First-principles data

Within transition-state theory on r²SCAN+rVV10 (no better than guessing on published processes), the initial uptake of RuO4 with no inhibitor on clean molybdenum (110) versus OH-terminated amorphous SiO2 (4.1 OH/nm²) (under 10 Pa of precursor) (remark: this method missed its lab check on sticking probabilities; first steps on ideal surfaces, not a film's selectivity; one patch of a glass that a learned potential made; the limits are for a further step that takes 1 s or no time; the slab has a lower form; this approach missed its lab check on selectivity; uptake on Mo(110) may be too high) is found to have a lower limit of log10 of the uptake rate on Mo(110) over that on SiO2 (150 °C) of 11.3, a lower limit of log10 of the uptake rate on Mo(110) over that on SiO2 (250 °C) of 10.0, a lower limit of log10 of the uptake rate on Mo(110) over that on SiO2 (350 °C) of 9.1, a upper limit of log10 of the uptake rate on Mo(110) over that on SiO2 (150 °C) of 23.4, a upper limit of log10 of the uptake rate on Mo(110) over that on SiO2 (250 °C) of 22.0 and a upper limit of log10 of the uptake rate on Mo(110) over that on SiO2 (350 °C) of 21.1.